First-principles data

[PET-OMAD-S (machine-learned potential)] PtTe₂, sheet, +4% biaxial strain in its plane: energy relative to the unstrained cell = 28.09 meV/atom, mean in-plane stress, positive in tension = 2.389 N/m
[GW (G₀W₀@PBEsol)] Ti2PtNiSn2 (R3m), on the lattice of Zr2PtNiSn2: calculated smallest direct gap = 1.170 eV
[DFT-PBEsol] Ba₂SrTi₃O₉ (Amm2), +1.6% biaxial strain in the (001) plane: volume = 12.7 Å³/atom
[DFT-r2SCAN] AgHgH₃ (Pm3̄m): density of states within about 0.2 eV of the Fermi level = 0.155 states/eV per atom
[DFT-PBEsol] spinel MgY₂S₄: static dielectric constant = 13.1
[DFT-PBEsol] PdAuSn₈ (C222) (remark: doubtful): density of states within about 0.2 eV of the Fermi level = 0.368 states/eV per atom
[PBE+U] LuCr₃Fe₄O₁₂ (C2/m): volume = 10.6 Å³/atom
[DFT-PBE] Ta2GaC MAX phase (P63/mmc), +0.5% uniaxial strain along [0001]: lattice constant a = 3.117 Å, lattice constant c = 13.70 Å, density = 12.79 g/cm³, mean distance to the nearest neighbour = 2.346 Å, shortest distance from C to its first shell of neighbours = 2.183 Å, longest distance from C to its first shell of neighbours = 2.183 Å [measured: unstrained Ta2GaC (MAX phase, P63/mmc): a = 3.1, c = 13.57 Å; unstrained Ta2GaC (P63/mmc): density = 13.05 g/cm³ (theoretical density from lattice parameters)]
[optB88-vdW] LiNiAl₂ (Fm3̄m): formation energy = -0.49 eV/atom
[DFT-PBEsol] InBPSb (R3m), at 3 GPa (remark: without LO-TO splitting): highest zone-center phonon = 702 cm-1
[DFT-r2SCAN] Sc4InAlN6 (C2/m), -2% uniaxial strain along [001]: lowest optical phonon at the zone centre (negative if imaginary) = 128.3 cm⁻¹, mean electronic relative permittivity = 8.153, long-wavelength refractive index (mean over directions) = 2.855
[DFT-PBEsol] AgCu₃O₂ (R3̄m): elastic constant C13 = 84.84 GPa, elastic constant C33 = 109.1 GPa, elastic constant C44 = 6.13 GPa, Poisson's ratio (Hill average) = 0.443, longitudinal speed of sound in a polycrystal = 3.942 km/s, transverse speed of sound in a polycrystal = 1.264 km/s
[DFT-r2SCAN] Mg₃Hf₂O₇ (Cmc2₁), +4.5% biaxial strain in the (001) plane: calculated band gap = 4.41 eV
[PBE0@PBE] ordered MoS₁.₂₅Se₀.₂₅Te₀.₅ (Cm): calculated band gap = 1.82 eV
[DFT-r2SCAN] alpha-alane (AlH₃), -1% uniaxial strain along [0001]: energy relative to the unstrained cell = 0.435 meV/atom, uniaxial stress, positive in tension = -1.153 GPa
[optB86b-vdW] ordered Ge₁.₅Si₁.₅N₄ (Cc) (remark: doubtful): hole mass (harmonic mean over directions) = 1.504 m_e
[r²SCAN+D3(BJ)] ordered W₀.₅Mo₀.₅SeTe (P6̄m2), +1.5% biaxial strain in the (0001) plane, other dimensions held: mean distance to the nearest neighbour = 2.639 Å, shortest distance from Se to its first shell of neighbours = 2.567 Å, longest distance from Se to its first shell of neighbours = 2.567 Å
[DFT-PBE] Mn₅B₂P (I4/mcm): volume = 9.7 Å³/atom
[DFT (LDA)] BePbN₂ (P6̄m2) (remark: doubtful): density of states within about 0.2 eV of the Fermi level = 0.275 states/eV per atom
[DFT-PBEsol] CoPt₂NiAl₄ (I4mm): density of states within about 0.2 eV of the Fermi level = 0.425 states/eV per atom, spin polarisation near the Fermi level = 9.72 %, largest spin moment on one atom = 0.542 μB
[DFT-PBE] ordered InGa₀.₅Al₀.₅Se₃ (R3): lattice constant a = 6.749 Å, lattice constant c = 18.35 Å, density = 5.506 g/cm³, mean distance to the nearest neighbour = 2.612 Å, shortest distance from In to its first shell of neighbours = 2.702 Å, longest distance from In to its first shell of neighbours = 2.925 Å
[rigid-ion Morse (force field)] SnSi3O8 (C2), +3% biaxial strain in the (001) plane: energy relative to the unstrained cell = 2.415 meV/atom, mean in-plane stress, positive in tension = 0.759 GPa
[DFT-PBE] TaSi₂ (Fddd) (remark: doubtful: it includes the strain energy of another functional's geometry): formation energy = -0.44 eV/atom [measured: TaSi2 (P6222): formation enthalpy = -27.9 kcal/mol (298 K)]
[PBE+U] SrPbTi₂O₆ (P4mm) (remark: doubtful): hole mass (harmonic mean over directions) = 1.488 m_e
[SevenNet-l3i5 (machine-learned potential)] Pd₃PtGe₂Sn₂ (Pm): volume = 18.4 Å³/atom
[DFT-PBEsol] spinel CuCr₂S₄, at 1.5 GPa: density of states within about 0.4 eV of the Fermi level = 0.430 states/eV per atom, spin polarisation near the Fermi level = 79.76 %, largest spin moment on one atom = 2.468 μB
[DFT-PBE] Li₂ScTa (Pmm2), +1.5% uniaxial strain along [100], other dimensions held: mean Fermi velocity = 3.306 10⁵ m/s
[DFT-PBEsol] MoCoAl₂ (P4/mmm): lowest optical phonon at the zone centre (negative if imaginary) = 138.8 cm⁻¹
[PET-OMat-S (machine-learned potential)] K₄CuAlF₈ (C2/m), -2% biaxial strain in the (001) plane: energy relative to the unstrained cell = 3.319 meV/atom, mean in-plane stress, positive in tension = -1.657 GPa
[DFT-PBEsol] Sr₂TiSnO₆ (I4/m), -1.6% uniaxial strain along [100]: volume = 12.4 Å³/atom
[DFT-PBEsol] Cs₂LiGaH₄F₂ (C2/m), -2% uniaxial strain along [001]: volume = 15.6 Å³/atom
[DFT-r2SCAN] In₇P₂As₅ (R3m): volume = 27.7 Å³/atom